Simulation summary

formula; symmetry; case; functional; result
CsO6TeV; Ima2; -; HSE06; average volume per atom 14.2 Å^3/atom
BiLaNi; F-43m; -; r²SCAN; "ρ 8.96 g/cm3; energy relative to competing phases 115 meV atom⁻¹; crystal binding energy relative to isolated atoms 4.38 eV per atom"
Al4Mg4Si3; Immm; wavelength: 300, thickness: 10; PBEsol; "minimum ħω_p over polarizations 6.66 eV; reflectivity at 300 nm 84 %; negative of the ratio of the real to the imaginary part of the permittivity at 300 nm 2.80; L* value 89; a* value 0.00; CIELAB b* -5"
F6MgTi; R-3; -; r2SCAN with independent particles and HSE06's gap, at 589 nm; "optical birefringence at λ = 589 nm (provided ħω is below the direct bandgap) 0.001; refractive index at 589 nm (for photon energies below the direct gap) 1.52"
AlGeNa4; Amm2; -; r²SCAN; average volume per atom 28.4 Å^3/atom
InAlCl4; I41/a; -; r²SCAN; r2SCAN-calculated ε_inf 2.99
AlCo2Mn; Fm-3m; -; r²SCAN; calculated band gap 0.00 eV
MgMo3N5Zn; P3m1; -; a learned potential, at 300 K with vibrations, on a structure that the potential relaxed and DFT didn't; vibrationally corrected equilibrium volume at 300 K (machine learning interatomic potential) 9.80 Å^3/atom